DFT results

Hf2ZrSnS8 (Pm), sheet, 1 layer; HSE03; computed smallest direct gap 2.086 eV
BaCaCdAsBi (100) (Cmc2₁, orthorhombic), film 4.6 angstroms in thickness; SG4; computed smallest direct gap 0.948 eV
Si₂Te₂I (P1̄, triclinic), sheet, number of layers: 1; HSE06+D3; computed smallest direct gap 2.635 eV
K2GeF6 (Fm-3m), (110) surface, 8.7 Å film; HSE06; computed smallest direct gap 8.463 eV